Formula	Symmetry	Functional	Result
CuZn3Te4	P-43m	DFT-PBEsol	softest optical mode frequency at q = 0 (negative if unstable) 55.04 cm^-1
pyrite-type PtN2	-	DFT-PBEsol	softest optical mode frequency at q = 0 (negative if unstable) 179.3 cm^-1; Tr(κL)/3 at 300 K 260.6 W/(m K); direction-averaged lattice contribution to the thermal conductivity at 300 K with every element isotopically pure 285.2 W/(m K)